At the PBE level, a Si-on-Al substitution (site 3 of 3) in monoclinic ordered Ga0.25Al0.75As (P2/m) (1/12 substitution) shows a substitution energy of 0.8 eV.

At the PBE+D3(BJ) level, Sn substituting for Ga in InGaP2 (Pmn21) (under -2.25% of biaxial strain in the (001) plane, 1 in 8) (remark: doubtful: it includes the strain energy of another functional's geometry) shows a substitution energy of 1.8 eV.

According to LDA, a Bi-on-Ti substitution in trigonal TiSnSe4 (P3m1) (1/4 substitution) (remark: doubtful: it includes the strain energy of another functional's geometry) has a substitution energy of 2.8 eV.

At the PBE level, a Mn-on-Ti substitution in orthorhombic ordered Hf0.5Ti0.5C (Pmmn) (1/8 substitution) (remark: doubtful: a missing or small moment may come from starting with too little spin, or none) shows a substitution energy of 3.5 eV.

At the PBEsol level, a B-on-C substitution in cubic Hf4C3N (Pm-3m) (1/12 substitution) (remark: doubtful: it includes the strain energy of another functional's geometry) shows a substitution energy of 0.9 eV.

At the SevenNet-0 (machine-learned potential) level, a P-on-Te substitution (site 5 of 7) in trigonal ordered W0.25Mo0.75Se0.25Te1.75 (P3m1) (1/28 substitution) (remark: doubtful: it includes the strain energy of another functional's geometry) shows a substitution energy of -0.1 eV.

According to PET-OMat-S (machine-learned potential), a P-on-Se substitution in trigonal Sn3SeTe2 (P-3m1) (biaxially strained by -0.75% in the (0001) plane ({111} in cubic notation), substituted fraction 1/4) has a substitution energy of 0.9 eV.

According to SevenNet-l3i5 (machine-learned potential), a Ti-on-Hf substitution in trigonal ordered Hf0.5Zr0.5N (P-3m1) (1/8 substitution) has a substitution energy of 0.5 eV.

At the r2SCAN level, a Cd-on-Ga substitution in rhombohedral ordered Al1.5Ga0.5O3 (R3) (1/4 substitution) (remark: doubtful: it includes the strain energy of another functional's geometry) shows a substitution energy of 4.9 eV.

According to PBE+D4, an As-on-P substitution (site 3 of 6) in monoclinic In5AlP6 (Pm) (1/12 substitution) (remark: doubtful: it includes the strain energy of another functional's geometry) has a substitution energy of 0.1 eV.

At the WC level, an As-on-P substitution (site 4 of 4) in trigonal Ga3P2Sb (P3m1) (1/12 substitution) (remark: doubtful: it includes the strain energy of another functional's geometry) shows a substitution energy of 0.1 eV.

According to MACE-MPA-0 (machine-learned potential), an O-on-N substitution in cubic hafnium mononitride (F-43m) (1/16 substitution) has a substitution energy of -2.3 eV.

At the PBE level, a Ti-on-Zr substitution (site 1 of 2) in rhombohedral Zr4WC5 (R-3m) (1/16 substitution) shows a substitution energy of 0.3 eV.

According to PBEsol+D3, an As-on-P substitution (site 1 of 3) in orthorhombic NaGe3P3 (Pmc2_1) (1/12 substitution) (remark: doubtful: it includes the strain energy of another functional's geometry) has a substitution energy of 0.0 eV.

At the PBEsol level, a Hg-on-Al substitution in tetragonal ScGaAlN3 (I4mm) (-2% biaxial strain in the (001) plane, 1/5 doping) shows a substitution energy of 6.8 eV.

At the PBEsol level, a Li-on-Cu substitution in B2 CuPd (Pm-3m) (1/16 substitution) shows a substitution energy of -0.6 eV.